Simulation summary

silicon substituted for titanium at the (131) twin boundary in C54-structured TiSi2, substituting for Ti 1.3 Å from the boundary plane, one antisite atom per 0.73 nm², with a the shortest axis and c the longest by DFT (r2SCAN) (remark: not checked against measurements) -> segregation energy relative to a substitutional site in bulk TiSi2 (negative = favorable segregation) -0.67 eV